Formula  Symmetry  Case  Functional  Remark  Result
H3PO4-assisted hydrolysis of the Si–O bond in the silicon oxynitride cluster model Si(NH2)2(OH)-OSiH3 in aqueous solution  -  3 further explicit waters, etchant at 1 mol/L, associative path  ωB97M-V/C-PCM//B3LYP-D4  this method missed its lab check; the change with temperature is unreliable; probably overstates the barrier, as another protonated group would leave first  log10(k_Eyring/s⁻¹) per bond at 80 °C with 1 mol/L etchant 4.4; log10(k_Eyring/s⁻¹) per bond at 160 °C with 1 mol/L etchant 5.7
gas-phase dissociative ionization e⁻ + W(C2Me2)(CO)4 → W(CO)4⁺ + MeC≡CMe + 2 e⁻  -  C2Me2: 2-butyne  B2GP-PLYP-D3(BJ)//ωB97X-D3(BJ)  not checked against measurements  thermochemical reaction threshold ΔE(0 K) 10.83 eV
an isolated pair of neutral Al and V atoms  -  lowest electronic state found, head-on collision, by centre-of-mass energy  scalar-relativistic CCSD(T)  not checked against measurements  internuclear separation at closest approach for E = 1000 eV 0.430 Å; internuclear separation at closest approach for E = 3000 eV 0.2788 Å
the gas-phase reaction Sc(OSiMe3)3 → Sc(OSiMe3)2 + OSiMe3  -  -  a collision-limit estimate on ωB97M(2)//PBE0-D3(BJ)  not checked against measurements  upper-bound log10 k(p→∞) at 200 °C, with k in s⁻¹ -42.7; upper-bound log10 k(p→∞) at 300 °C, with k in s⁻¹ -32.0; upper-bound log10 k(p→∞) at 400 °C, with k in s⁻¹ -24.5
reactant complex of the gas-phase protolysis CuCl + HN(CH3)2 → Cu(N(CH3)2) + HCl  -  singlet  PW6B95-D3(BJ)//ωB97X-D3(BJ)  not checked against measurements  H − H(separated reactants) at 298 K -163.3 kJ mol⁻¹
CaSi2  I41/amd  r2SCAN structure  r2SCAN  -  ρ₀λ product along a (constant mean free path approximation) 18.5 ×10⁻¹⁶ Ω m²; ρ₀λ product along c (constant mean free path approximation) 32.0 ×10⁻¹⁶ Ω m²; ρλ product (constant mean free path, from the direction-averaged conductivity) 21.5 ×10⁻¹⁶ Ω m²
amorphous phase of In-Ga-Zn-O with 1:3:6 cation stoichiometry  -  hydroxyl's O at interstitial H (charge -1; with two electrons trapped on metals)  HSE06 ΔSCF on r2SCAN geometries  a learned potential made the glass; without the cell's charged background, about 0.2 eV higher per unit of positive charge; some sites may ionize in a larger cell; some sites include a lasting rearrangement of the glass; most sites are probably less stable than at charge +1  mean O 1s core-level binding-energy shift over 16 sites (relative to the O mean in the defect-free film) 1.10 eV; O 1s chemical shift with respect to the average O 1s binding energy in the defect-free film, lowest of 16 sites -0.16 eV; Eb(O 1s, highest of 16 sites) − Eb(O 1s, defect-free film mean) 2.14 eV; average O 1s binding energy of the 6 sites bonded to 1 Ga and 2 Zn minus the average for O in the defect-free film 1.42 eV; ΔEB(O 1s) relative to the O average in the defect-free film (mean of the 3 sites coordinated to 2 Zn) 0.49 eV
W(CO)3 adsorbed on the Si-terminated (112) surface of tetragonal WSi2  -  -  rev-vdW-DF2  this method missed its lab check  formation energy taking W(s), CH4(g), H2O(g) and H2(g) as the reference states 4.00 eV
aqueous [TiCl(H2O)5]³⁺  -  octahedral, singlet  ωB97M-V/SMD//B3LYP-D4 with no outer waters  -  Wiberg bond order of the Ti–Cl bond 1.22; lowest Ti–H2O bond order (Wiberg) 0.44; maximum titanium–water bond order (Wiberg) 0.56
slab model of the orthorhombic Pca21 Hf0.5Zr0.5O2 (101) surface (free-standing, 8 cation layers)  -  polar axis c, Hf and Zr in alternate planes, 1×2 cell, with 1 × (F⁻ added on the positive face and O replaced by F on the negative face) per 74 Å² cell  r2SCAN+rVV10  the same calculation in HSE06 missed its lab check; the k-mesh can miss a band edge  ionisation energy from the bulk band edge (polarisation's positive face) 7.10 eV; ionisation energy from the bulk band edge (polarisation's negative face) 7.65 eV
Ca/Ge co-substituted wurtzite AlN with cation-site fractions of 12.5% Ca and 12.5% Ge  -  stress-free, one quasi-random Al36Ca6Ge6N48 cell  PBEsol  not checked against measurements  lattice parameter a 3.197 Å; lattice constant c 5.097 Å
Si  #227  aluminum interstitial at the 30° Shockley partial, Burgers vector 1/6⟨112⟩, line along ⟨110⟩, glide plane (111), core structure: glide set, with its core atoms paired along the line, one defect per 15.4 Å of line  r2SCAN  this method missed its lab check  Eb to the dislocation (q = +1, Eb > 0 attractive) 1.16 eV
bare W(110) surface  -  ordered monolayer of the alcohol C18H38O (R-OH → RO* + ½ H2, R = octadecyl), 3.54 molecules per nm², 1 per cell  rev-vdW-DF2  this kind of calculation missed its lab check; such tilts were far too large  angle between the chain axis and the surface normal 53 deg
Zn solute at the (11-24)[1-100] symmetrical tilt grain boundary in hcp Ru  -  one solute atom per 0.65 nm²  r2SCAN  only its sign was checked against measurements; the host has moments that may be an artifact  solute-induced change in the work of separation per solute atom in the Rice-Wang model, lowest-energy site on either fracture surface (negative = embrittling) -1.15 eV; change in work of separation per unit area (solute at its most stable site on either fracture surface) -0.29 J/m²
amorphous InGaZnO4 (cooled at 3 K/ps)  -  Ga atom (bonded to 4 O; 3.27 Å from the defect) at an O vacancy holding one H (charge +1; as H on metal; the missing O was bonded to 2 Ga and 1 Zn; nearest metals Ga at 1.8 Å, Ga at 2.0 Å, Zn at 2.7 Å, Zn at 2.9 Å and Zn at 3.2 Å)  r2SCAN  such values missed their lab check; a learned potential made the glass  NQCC C_Q for Ga-71 14.7 MHz; ηQ 0.87
borophosphosilicate glass (BPSG) with 3 B and 2 P atoms per 14 Si atoms (Si28B6P4O75 cell)  -  one CO molecule, at one cell's bottleneck, in a ring of 5 Si, 1 B, 1 P and 7 O atoms, centred 2.26 Å from the nearest atom of the undisturbed glass, closest contact C to B 2.58 Å  transition-state theory on r2SCAN+rVV10  not checked against measurements; the glass is a bond-switching model; uncertain by an order of magnitude or more; a real film may be far more permeable  log₁₀ gas permeability in mol·m/(m²·s·Pa), that cell, dilute limit, 25 °C -26.6; log₁₀ gas permeability in mol·m/(m²·s·Pa), that cell, dilute limit, 200 °C -22.5; log₁₀ gas permeability in mol·m/(m²·s·Pa), that cell, dilute limit, 400 °C -20.3; log₁₀ gas permeability in mol·m/(m²·s·Pa), that cell, dilute limit, 900 °C -18.0
EtI adsorbed on bare θ-TaN(0001), ending in Ta  -  coverage 1.12 per nm², intact  r2SCAN+rVV10  the surface is metastable, as it has a lower form; at best metastable, as a reacted form is lower in r2SCAN+rVV10  shortest adsorbate–surface I–Ta distance 2.79 Å; largest-magnitude change in I-C bond length on adsorption (signed) 0.148 Å; largest C-C bond length change upon adsorption -0.010 Å; largest-magnitude change in C-H bond length on adsorption (signed) 0.009 Å
the reaction Ti(CH3)2Cp2* → Ti(cyclo[CCHCHCHCH])(CH3)2(Cp)* + H* on Si-terminated C49-TiSi2(021) (axes a < c < b)  -  -  harmonic transition-state theory on RPBE//rev-vdW-DF2  the barrier may be far too high, as the path may not begin at the reactant's lowest pose  log10(kf/s⁻¹) at 200 °C -4.2; log10(kf/s⁻¹) at 300 °C -1.1; log10(kf/s⁻¹) at 400 °C 1.2; log10 of the backward rate constant in site⁻¹ s⁻¹ at 300 °C and unit coverages -0.2; log10 of the reactive sticking coefficient at 300 °C -19.8
alpha-quartz O2Si  #154  N_i center, net spin 1 μB at charge -2 and 0 μB at charge -3, in a metastable form at charge -2  r2SCAN  one charge is never the lowest (negative U); an unsure charge correction; this method missed its lab check  trap level Et − Ev (2−/3−) 4.60 eV; trap depth Ec − Et (2−/3−) 2.01 eV
adsorbed PH3 on Si-terminated NiSi2(111)  -  -  rev-vdW-DF2  -  ZPE change on adsorption 0.07 eV; net Bader charge of the adsorbate 0.02 e; adsorption-induced work function change at a coverage of one adsorbate per 1.15 nm² -0.86 eV; highest harmonic vibrational frequency of the adsorbate 2359 cm⁻¹
gas-phase dissociation Ga(SiMe3)Cl2 → GaCl2 + SiMe3  -  -  ωB97M-V//ωB97X-D3(BJ)  not checked against measurements  D_0 3.19 eV
gaseous AlMe2(OiPr)  -  name: isopropoxodimethylaluminium (DMAI)  r2SCAN-D4//ωB97X-D3(BJ)  not checked against measurements  vertical ionization energy 9.03 eV; ionization energy (adiabatic) 8.63 eV
gas-phase reaction ZrF → Zr + F  -  -  a collision-limit estimate on CCSD(T)//PBE0-D3(BJ)  not checked against measurements; a ground state's spin is unsure; spin-orbit coupling is treated only roughly  upper-bound log10 k(p→∞) at 200 °C, with k in s⁻¹ -52.7; upper-bound log10 k(p→∞) at 300 °C, with k in s⁻¹ -40.8; upper-bound log10 k(p→∞) at 400 °C, with k in s⁻¹ -32.5
abstraction reaction Ti(CH3)Cl3 + H → Ti(CH3)Cl2 + HCl in the gas phase  -  -  CCSD(T)//ωB97X-D3(BJ)  the same calculation in ωB97M-V missed its lab check on transition metals' reaction enthalpies  H(products) − H(reactants) at 298 K -18.7 kJ mol⁻¹